First-principles data

- Hf2NiSi2 (C2/m), (010) surface, 7.7 Å film: SevenNet-0 (machine-learned potential) E<sub>surf</sub> 2.03 J/m²
- rhombohedral In<sub>2</sub>Ga<sub>2</sub>PSb<sub>3</sub> (R-3m, rhombohedral), (11-20) slab, film 9.9 angstroms in thickness: r2SCAN+SOC (remark: doubtful: it includes the strain energy of another functional's geometry) E<sub>surf</sub> 0.52 J/m²
- tetragonal RhPt<sub>2</sub> (I4<sub>1</sub>/amd, tetragonal), (001) slab, film 11.6 angstroms in thickness: TM (remark: doubtful: it includes the strain energy of another functional's geometry) E<sub>surf</sub> 2.81 J/m²
- hexagonal UPt<sub>3</sub>, (0001) slab, film 5.0 angstroms in thickness: r²SCAN (remark: doubtful) E<sub>surf</sub> 1.51 J/m²
- Mg8Pt2Bi3 (Cmmm), (110) surface, 15.3 Å film: r²SCAN (remark: doubtful: it includes the strain energy of another functional's geometry) E<sub>surf</sub> 0.68 J/m²
- tetragonal Cs<sub>2</sub>AgCl<sub>7</sub> (I4/mmm, tetragonal), (010) slab, film 7.6 angstroms in thickness: HSE E<sub>surf</sub> 0.07 J/m²
- orthorhombic Sc<sub>2</sub>Se<sub>3</sub> (Fddd, orthorhombic), (001) slab, film 11.4 angstroms in thickness: N12 (remark: doubtful: it includes the strain energy of another functional's geometry) E<sub>surf</sub> 0.33 J/m²
- KAuCl2 (P63/mmc), (11-20) surface, 7.4 Å film: MS1 (remark: doubtful: it includes the strain energy of another functional's geometry) E<sub>surf</sub> 0.10 J/m²